Simulation summary

Task: estimate the PBEsol result for trigonal BiSrCsBr<sub>6</sub> (P312, trigonal).
Answer: volume 43.7 Å³ per atom

Task: estimate the LDA result for monoclinic GaInSe<sub>3</sub> (Cc, monoclinic) (remark: doubtful: it includes the strain energy of another functional's geometry).
Answer: formation energy -0.48 eV per atom

Q: What does PBEsol give for Mg2CdZnO4 (P-4m2) (+1% biaxial strain in the (001) plane)?
A: The volume is 12.9 Å³ per atom.

Task: estimate the MACE-MPA-0 (machine-learned potential) result for monoclinic ZnCd<sub>2</sub>MgSO<sub>3</sub> (Pm, monoclinic).
Answer: bulk modulus 84 GPa